First-principles data

bismuth gallium oxide (Bi25GaO39) in #1, O vacancy, 1a position (0.97, 0.59, 0.1), optimal growth conditions for forming this defect
functional: r2SCAN with HSE06 band edges
remark: further charges may be stable
defect formation energy at mid-gap: 0.25 eV

PrSiP3 in Pna21, (100) surface, ending in 2 P over Si, from the bulk band edges
functional: HSE06
remark: 4f levels left out
ionization potential (IP): 4.90 eV

BaCo(SeO3)2 in Pnma, (101) surface, ending in Co over O, 2 O and Se, from the bulk band edges
functional: r2SCAN+U
electron affinity χ: 2.75 eV

intermetallic CaRuZn in #74, (001)-oriented surface, top layer half a layer of Zn, then Ca
functional: r2SCAN
Δz of surface Zn (positive away from the slab center): -0.34 Å

SrSiO3 in Pm-3m, C on O's site, in the growth that favours it most
functional: r2SCAN with HSE06 band edges
remark: further charges may be stable
defect formation energy at mid-gap: 3.97 eV

kiddcreekite WSnCu6S8, H at an interstitial site, Δμ at the growth limit of lowest defect ΔH_f
functional: r2SCAN with HSE06 band edges
defect formation energy at mid-gap: 1.56 eV

intermetallic Ca2Pd2Ga in #15, (11-1)-oriented surface, top layer Ga, then Ca
functional: r2SCAN
direction-averaged surface stress (tensile positive): 0.8 N/m

ScSr2O3F in #129, (001)-oriented surface, top layer F, then Sr
functional: r2SCAN
surface energy σ: 0.57 J m⁻²